Calculated properties

- GaTe (gallium telluride), two-dimensional (2D) nanosheet, in-plane uniaxial ε = +4%, ⊥ shortest lattice translation: r²SCAN ionisation energy 5.41 eV
- AgBiCl4, two-dimensional (2D) nanosheet, uniaxially strained by +4% along a shortest lattice vector, transverse dimensions unchanged: PBEsol ionisation energy 6.29 eV
- PbSnO2, two-dimensional (2D) nanosheet, +2% equibiaxial in-plane strain: LAK (remark: doubtful) ionisation energy 5.83 eV
- GeTe (germanium telluride), two-dimensional (2D) nanosheet, +0.5% equibiaxial in-plane strain: PBE+SOC ionisation energy 4.01 eV
- PbSe (lead selenide), two-dimensional (2D) nanosheet, at the lattice parameters of SnSe: HSE06 ionisation energy 4.36 eV
- Sn3ZnO4, sheet: PBEsol (remark: doubtful) ionisation energy 5.35 eV
- WMoS4, two-dimensional (2D) nanosheet: PBEsol ionisation energy 5.88 eV
- WMoO6, two-dimensional (2D) nanosheet, uniaxial strain of +0.5% parallel to the shortest primitive vector: HSE06 (remark: doubtful) ionisation energy 9.22 eV
- WMoTe4, two-dimensional (2D) nanosheet, +2% equibiaxial in-plane strain: r²SCAN ionisation energy 4.99 eV
- InSbTe3, two-dimensional (2D) nanosheet: PBEsol+D3+SOC (remark: doubtful) ionisation energy 4.74 eV
- Bi5SbS9, two-dimensional (2D) nanosheet: LAK (remark: doubtful) ionisation energy 6.44 eV
- BiSbI6, two-dimensional (2D) nanosheet: WC ionisation energy 6.18 eV
- MoS2 (molybdenum disulfide), two-dimensional (2D) nanosheet: r²SCAN ionisation energy 6.11 eV
- Bi2SSeTe, two-dimensional (2D) nanosheet, -1.5% equibiaxial in-plane strain: r²SCAN (remark: doubtful) ionisation energy 6.08 eV
- In4TeSSe2, two-dimensional (2D) nanosheet: PBE+D3(BJ) (remark: doubtful) ionisation energy 5.67 eV
- GeSSe, two-dimensional (2D) nanosheet, in-plane uniaxial ε = +1.2%, ⊥ shortest lattice translation: PBE (remark: doubtful) ionisation energy 5.67 eV
- HfZrS4, two-dimensional (2D) nanosheet, in-plane uniaxial ε = +3%, ⊥ shortest lattice translation: PBE ionisation energy 6.43 eV
- AlFeP2S6, two-dimensional (2D) nanosheet: PBEsol ionisation energy 4.43 eV
- Cu2MoS4 (copper(I) tetrathiomolybdate), two-dimensional (2D) nanosheet: PBE ionisation energy 5.64 eV
- AlN (aluminum nitride), two-dimensional (2D) nanosheet: HSE06@PBE ionisation energy 6.22 eV
- MoSe2 (molybdenum diselenide), two-dimensional (2D) nanosheet: HSE06 ionisation energy 5.78 eV
- TiPt2Se3S3, two-dimensional (2D) nanosheet: PBE+D3(BJ) (remark: doubtful) ionisation energy 5.46 eV
- Sb4Se3Te3, two-dimensional (2D) nanosheet, +3% equibiaxial in-plane strain: rSCAN ionisation energy 5.50 eV
- ZrSSe, two-dimensional (2D) nanosheet: r²SCAN (remark: doubtful) ionisation energy 6.14 eV